First-principles data

Q: What does GGA-PBEsol give for MnP-type nickel monogermanide ((100) in-plane biaxial strain of -0.8%)?
A: The longest Ge bond length in the first coordination shell is 2.476 Å and the out-of-plane strain ε⊥ for the (100) orientation is 0.836 %.

Task: estimate the r²SCAN result for ZrTaNb2N4 (space group P3m1, trigonal) ((0001) in-plane biaxial strain of +2.4%, no out-of-plane cell relaxation).
Answer: ⟨dNN⟩ 2.242 Å, minimum distance from N to its nearest neighbors 2.213 Å and longest N bond length in the first coordination shell 2.316 Å

Q: What does PET-OMAD-S (machine-learned potential) give for HfSnS4 (space group Imma)?
A: The shear modulus (VRH average) is 29.09 GPa, the E_VRH is 71.34 GPa, the VRH Poisson's ratio is 0.226, the longitudinal sound speed in the polycrystalline material is 3.978 km/s, the shear sound speed (polycrystalline) is 2.366 km/s and the elastic Debye temperature θD is 275.6 K.

Q: What does PET-OMat-S+D3(BJ) (machine-learned potential) give for Ga4Al2P3As3 (space group P3m1, trigonal)?
A: The bulk modulus B is 74 GPa.